DFT results

Ru2Al3 (I4/mmm), free-standing 1.09 nm diameter [110] nanowire, 30 atoms per repeat, as Al18Ru12 | PBEsol on rescaled r²SCAN geometries (remark: functionals differ widely on its moments; its moments gain little, and may vanish with more k-points) | max. site magnetic moment: 0.00 Bohr magnetons
titanium monoaluminide (TiAl) (P4/mmm), free-standing 1.85 nm thick (111) film, indices of the four-atom cell, 8 atomic layers | RPBE on rescaled r²SCAN geometries (remark: a lower magnetic state may have been missed; functionals differ widely on its moments) | max. site magnetic moment: 0.92 Bohr magnetons | minimum local magnetic moment (negative if antiparallel to the largest): -0.08 Bohr magnetons | net total of the atom-resolved magnetic moments (16-atom cell): 2.06 Bohr magnetons